Q: What does TASK give for a neutral Al-on-Rh antisite defect in TaRh2Al in I4/mmm (cell size N_atoms = 32)?
A: The density of states within about 0.4 eV of the Fermi energy is 0.471 states/eV per atom.

Task: estimate the DFT-LDA result for Bi substituting for Cu in Cu2SnTe3 in Cm (1 in 10).
Answer: density of states within about 0.4 eV of the Fermi energy 0.330 states/eV per atom

Q: What does r2SCAN+rVV10 give for a Cd dopant on a Ge site in Heusler FeCo2Ge (site fraction 1/8)?
A: The density of states within about 0.4 eV of the Fermi energy is 0.210 states/eV per atom, the spin polarization around the Fermi energy is 51.77 %, the total magnetization of the cell is 46 μB and the largest local spin magnetic moment μ_spin is 3.107 μB.

Q: What does HISS give for Nb3Ru5B2 in P4/mbm?
A: The density of states within about 0.4 eV of the Fermi energy is 0.129 states/eV per atom.

Task: estimate the r2SCAN+rVV10 result for a Mg dopant on a Mn site in LaMnAl3 in R-3m (site fraction 1/7) (remark: doubtful: the average over energy may be far from the value at the Fermi level itself, and can even change the other way).
Answer: density of states within about 0.4 eV of the Fermi energy 0.305 states/eV per atom

Q: What does DFT (PBEsol) give for neutral H at an interstitial site in NbPt in P4/mmm (cell size N_atoms = 32)?
A: The density of states within about 0.4 eV of the Fermi energy is 0.587 states/eV per atom.

Q: What does r2SCAN meta-GGA give for Ti3TaC2As2 in P3m1?
A: The density of states within about 0.4 eV of the Fermi energy is 0.430 states/eV per atom.

Task: estimate the v2-sregTM result for a Pd dopant on a Ta site in γ′-TaCo3 (site fraction 1/8).
Answer: density of states within about 0.4 eV of the Fermi energy 0.955 states/eV per atom, spin polarization around the Fermi energy -48.66 %, total magnetization of the cell 18.62 μB and largest local spin magnetic moment μ_spin 1.051 μB

Q: What does BEEF-vdW give for a Pd dopant on a Pt site in MgIrPtZn in F-43m (site fraction 1/8)?
A: The density of states within about 0.4 eV of the Fermi energy is 0.318 states/eV per atom.

Task: estimate the SG4 result for a neutral Ag vacancy defect (site 2 of 5) in PtAg15 in P-6m2 (cell size N_atoms = 32).
Answer: density of states within about 0.4 eV of the Fermi energy 0.311 states/eV per atom

Q: What does r2SCAN meta-GGA give for a Cr dopant on a Co site in L21 MnCo2Si (site fraction 1/16) (remark: doubtful)?
A: The density of states within about 0.4 eV of the Fermi energy is 0.260 states/eV per atom, the spin polarization around the Fermi energy is 88.55 %, the total magnetization of the cell is 37 μB and the largest local spin magnetic moment μ_spin is 3.214 μB.

Q: What does DFT-LDA give for a neutral P vacancy defect (site 1 of 2) in In5N3P2 in R3m (cell size N_atoms = 30)?
A: The density of states within about 0.4 eV of the Fermi energy is 0.149 states/eV per atom.

Q: What does r2SCAN+D3(BJ) give for YRe4Si2 in P42/mnm?
A: The density of states within about 0.4 eV of the Fermi energy is 0.449 states/eV per atom.

Q: What does r2SCAN+SOC give for ScAgGe in P-62m?
A: The density of states within about 0.4 eV of the Fermi energy is 0.205 states/eV per atom.

Task: estimate the DFT (PBEsol) result for an Au dopant on a Ni site (site 1 of 2) in Ni6AgIn4Bi in Imm2 (site fraction 1/18).
Answer: density of states within about 0.4 eV of the Fermi energy 0.536 states/eV per atom

Task: estimate the HSE06 hybrid DFT result for a neutral Sc-on-Mg antisite defect (next to 2 La, 10 Mg and 2 Sc) in Mg6LaSc in P4/mmm (cell size N_atoms = 32).
Answer: density of states within about 0.4 eV of the Fermi energy 0.491 states/eV per atom